First-principles data

- Th3RhAl3Si2 (P-62m): PBEsol resistivity at 300 K of a square wire 8 nm wide 56.3 μΩ cm
- lanthanum nickel nitride LaNiN (P4_2/mmc): PBEsol resistivity at 300 K of a square wire 8 nm wide 109.3 μΩ cm
- lanthanum ruthenium silicide LaRu2Si2 (I4/mmm): PBEsol resistivity at 300 K of a square wire 8 nm wide 17.8 μΩ cm
- yttrium gallium hydride YGaH (Cmcm): PBEsol resistivity at 300 K of a square wire 8 nm wide 33.1 μΩ cm
- Laves phase KBi2: PBEsol resistivity at 300 K of a square wire 8 nm wide 46.5 μΩ cm
- 1T-Ta2CS2: PBEsol resistivity at 300 K of a square wire 8 nm wide 43.3 μΩ cm
- C15 CaPd2: PBEsol resistivity at 300 K of a square wire 8 nm wide 35.6 μΩ cm
- lutetium gold silicide LuAuSi (P-6m2): PBEsol resistivity at 300 K of a square wire 8 nm wide 139.3 μΩ cm